We ran PBEsol on HSE06 geometries on a vacancy of Hf in monoclinic HfO2 (P21/c) (charge -1, spin 1/2, about C1 symmetry, nucleus: Hf with 7 O at 1.91 to 2.73 Å, 2.73 Å from the atom with the most spin) (remark: the state is in doubt; the isotropic part lacks core polarization) and found that its isotropic ¹⁷⁷Hf hyperfine coupling a is -4.88 MHz and its axial ¹⁷⁷Hf hyperfine coupling b (A∥ = a + 2b) is -0.23 MHz.